{"formula": "cubic BaZrO3", "case": "ε_biax = +1.2% in the (110) plane", "xc": "PBE", "min. optical phonon freq. at Γ (imag. as negative) [cm-1]": 76.78}
{"formula": "CaIn2Si2", "sg": "P4mm", "xc": "PBE+D4", "min. optical phonon freq. at Γ (imag. as negative) [cm-1]": 46.18}
{"formula": "Cu2NF", "sg": "P-4m2", "xc": "SevenNet-0 (machine-learned potential)", "min. optical phonon freq. at Γ (imag. as negative) [cm-1]": -56.26}
{"formula": "Al2NP", "sg": "R3m", "case": "ε_biax = -1% in the (0001) plane", "xc": "PET-OMat-S+D3(BJ) (machine-learned potential)", "min. optical phonon freq. at Γ (imag. as negative) [cm-1]": 166.4}
{"formula": "ordered HgSe0.8Te0.2", "sg": "I-4m2", "xc": "PET-OMat-S+D3(BJ) (machine-learned potential)", "min. optical phonon freq. at Γ (imag. as negative) [cm-1]": 14.58}
{"formula": "LuGa3O6", "sg": "R3", "xc": "PBE", "min. optical phonon freq. at Γ (imag. as negative) [cm-1]": 124.9}
{"formula": "ordered InAs0.5Sb0.5", "sg": "P3m1", "xc": "PBE+D3", "min. optical phonon freq. at Γ (imag. as negative) [cm-1]": 32.66}
{"formula": "BC8 Si", "case": "ε_biax = +3% in the (001) plane", "xc": "PBEsol", "min. optical phonon freq. at Γ (imag. as negative) [cm-1]": 152.1}
{"formula": "Ba2AlTaO6", "sg": "Fm-3m", "xc": "r2SCAN+rVV10", "min. optical phonon freq. at Γ (imag. as negative) [cm-1]": 143.1}
{"formula": "Ga2BAs3", "sg": "Imm2", "case": "ε_biax = -1% in the (010) plane", "xc": "MACE-MPA-0 (machine-learned potential)", "min. optical phonon freq. at Γ (imag. as negative) [cm-1]": 80.00}
{"formula": "ScInAlN3", "sg": "P3m1", "xc": "PET-OMat-S (machine-learned potential)", "min. optical phonon freq. at Γ (imag. as negative) [cm-1]": 124.5}
{"formula": "CdHgZn2S4", "sg": "P3m1", "case": "at a pressure of 2 GPa", "xc": "PBE", "min. optical phonon freq. at Γ (imag. as negative) [cm-1]": 23.76}